Task: estimate the PBEsol result for Ba₂BiI (space group R-3m).
Answer: direction-averaged hole mass m_h (harmonic mean) 0.451 m_0, Voigt–Reuss–Hill shear modulus 12.02 GPa, E_Hill 30.34 GPa, elastic modulus C11 41.09 GPa and elastic modulus C12 13.40 GPa

Task: estimate the PBEsol result for MgZn₃Bi₂Sb₂N₈ (space group P1) (remark: doubtful).
Answer: direction-averaged hole mass m_h (harmonic mean) 0.969 m_0

Task: estimate the GLLB-SC result for Sr₄SeSI₄ (space group C2/m).
Answer: direction-averaged hole mass m_h (harmonic mean) 0.838 m_0

Q: What does r²SCAN+D3(BJ) give for HfPtS3Se (space group Pm) (remark: doubtful)?
A: The direction-averaged hole mass m_h (harmonic mean) is 1.057 m_0.

Q: What does rVV10 give for a two-dimensional (2D) nanosheet of Nb₃TeCl₇ (space group P-3m1) (2-layer)?
A: The direction-averaged hole mass m_h (harmonic mean) is 2.775 m_0.

Q: What does SOGGA give for BaSr3O8 (space group Immm) (remark: doubtful)?
A: The direction-averaged hole mass m_h (harmonic mean) is 2.560 m_0.

Task: estimate the HLE16 result for CdZnSiGeAs4 (space group I-4).
Answer: direction-averaged hole mass m_h (harmonic mean) 0.165 m_0

Q: What does HSE06 give for RhTeBr (space group R3m)?
A: The direction-averaged hole mass m_h (harmonic mean) is 1.093 m_0.

Q: What does PBEsol give for ZrPbO₄ (space group I4₁md)?
A: The direction-averaged hole mass m_h (harmonic mean) is 1.856 m_0, the Voigt–Reuss–Hill shear modulus is 66.84 GPa, the E_Hill is 177.4 GPa, the elastic modulus C11 is 334.3 GPa and the elastic modulus C12 is 9.27 GPa.

Task: estimate the PBEsol result for Cd₂Ga₈P₈SeS (space group Pm).
Answer: direction-averaged hole mass m_h (harmonic mean) 0.215 m_0 and mixing enthalpy with respect to R3m CdGa₄P₄S and R3m CdGa₄P₄Se 0.220 meV per atom

Task: estimate the WC result for Li₃Ta₂NbCo₃Al₃ (space group Imm2) (remark: doubtful).
Answer: direction-averaged hole mass m_h (harmonic mean) 0.417 m_0

Task: estimate the GLLB-SC result for SnSi5N8 (space group F-43m) (remark: doubtful).
Answer: direction-averaged hole mass m_h (harmonic mean) 1.024 m_0